β-copper monochloride, (0001) biaxial strain, ε_∥ = +1%, ε_⊥ = 0 / PBE / strain energy 0.848 meV/atom / direction-averaged in-plane stress σ_ip (positive for tension) 0.981 GPa
Nb2TaCN2 (space group #5), +3.6% equibiaxial strain in (100) / PET-OMat-S (machine-learned potential) / volume per atom 11.8 Å3/atom
sodium metathioborate (NaBS2) (space group #26) / MACE-MPA-0 (machine-learned potential) / ΔH_f -0.67 eV atom⁻¹
TaMoS2Se2 (space group P3m1) / r2SCAN / average DOS within approximately ±0.2 eV of the Fermi level 0.411 states/eV per atom
MoWSe4, atomically thin sheet, biaxial strain ε_∥ = +3% / HSE06@PBE / computed E_g^dir 1.600 eV
Mo2Nb2S5Se3 (space group #156) / LDA / computed energy gap 0.00 eV
AlLuSc2O6 (space group #187), pressure: 16 GPa / LDA / electron effective mass m* 0.53 m_0
B1 indium mononitride, using the ZrN cell parameters / PBE / incompressibility 226 GPa [observed: unstrained InN (rocksalt, Fm-3m): bulk modulus 170 GPa]
Ag3Sb (space group #25), [001], [010] shear strain component = +4.5% / r2SCAN / avg. NN distance r_NN 2.876 Å / distance from silver to the closest atom in its first coordination shell 2.858 Å / maximum first-shell bond length around silver 3.242 Å
WRbAs2F (space group #123) / PET-MAD-S 1.6 (machine-learned potential) / minimum optical phonon frequency ω_min at the Γ point (imaginary modes negative) 56.73 1/cm
Al2ZnNi (space group #11) / PBE / average DOS within approximately ±0.2 eV of the Fermi level 0.307 states/eV per atom
TiHf3C4 (space group #123) / PBEsol / average DOS within approximately ±0.2 eV of the Fermi level 0.145 states/eV per atom
ZnMgO2 (space group #187), -1% equibiaxial strain in (10-10) / PBEsol / strain energy 1.273 meV/atom / direction-averaged in-plane stress σ_ip (positive for tension) -1.690 GPa
CdZnCl4, sheet, +1.2% biaxial strain in its plane / HSE06@PBE / computed energy gap 5.28 eV
Pt3N (space group #182) / PET-OMat-S (machine-learned potential) / volume per atom 14.0 Å3/atom
elemental silicon-I / r2SCAN / G_VRH 68.20 GPa / E_VRH 165.6 GPa / elastic tensor component C11 167.0 GPa / elastic tensor component C12 61.13 GPa / elastic tensor component C44 80.82 GPa [observed: shear modulus 64.1 GPa, Young's modulus 179 GPa (single crystal, 298 K, whisker), C11 166 GPa (diamond, single crystal, pure), C12 64 GPa (cubic, single crystal, 298 K), C44 79.6 GPa (diamond, single crystal, pure)]
Ge3SiO8 (space group #5), +1.6% equibiaxial strain in (010) / PBE / minimum optical phonon frequency ω_min at the Γ point (imaginary modes negative) 54.74 1/cm / ε_∞ (isotropic average) 2.677 / n_avg (long-wavelength limit, mean over directions) 1.636
Al4C2Si (space group R3m) / PET-OMat-S (machine-learned potential) / volume per atom 14.0 Å3/atom
Hf2ZrC2N (space group P3m1), +1.2% biaxial strain in the (0001) plane / PBE / average DOS within approximately ±0.2 eV of the Fermi level 0.172 states/eV per atom / strain energy 5.922 meV/atom / direction-averaged in-plane stress σ_ip (positive for tension) 6.284 GPa
LiSbOTe (space group #160) / PBEsol / electron effective mass m* 0.27 m_0
AlCuAg2 (space group #123), pressure: 16 GPa / EAM (force field) / volume per atom 14.2 Å3/atom
CuZnMg (space group #74), [100] axis strained uniaxially by +3.6% / LDA (remark: doubtful) / strain energy 8.165 meV/atom / longitudinal stress in uniaxial tension (+) or compression (−) 4.922 GPa
SnSiGe2 (space group #25), pressure: 2 GPa / GFN1-xTB (tight binding) / minimum optical phonon frequency ω_min at the Γ point (imaginary modes negative) 30.77 1/cm
AlBP2 (space group #12) / rev-vdW-DF2 / distance from boron to the closest atom in its first coordination shell 1.769 Å / maximum first-shell bond length around boron 2.129 Å